compound & symmetry & functional & result \\
\hline
La3CuSnSe7 & P63 & PBEsol & lowest zone-centre optic mode frequency (negative when imaginary) 41.30 1/cm \\
YSbS4 & P2/m & r2SCANh & calculated VBM–CBM gap 0.58 eV \\